1. IPt6Te7 (Cm), dopants on nearby sites: r2SCAN minimum distance between the two iodine atoms 3.744 Å